Calculated properties

When a C–vacancy defect pair (C_B–V_B) in hexagonal BN (at the measured lattice, charge 0, spin 1, about Cs symmetry, nucleus: N with 2 B at 1.39 to 1.41 Å, 2.73 Å from the atom with the most spin) is calculated with HSE06 (remark: not fully relaxed), the isotropic hyperfine parameter A_iso of ¹⁴N is 51.0 MHz, the axial part b of the ¹⁴N hyperfine interaction (A∥ = a_iso + 2b) is 18.4 MHz, the ¹⁴N quadrupole coupling constant e²qQ/h is 3.48 MHz, the asymmetry of the EFG tensor is 0.19, the ∫(ρ↑ − ρ↓) dV over the atom's Voronoi cell is 0.749 electrons and the s contribution to the site's PAW-sphere spin magnetisation is 0.045 electrons.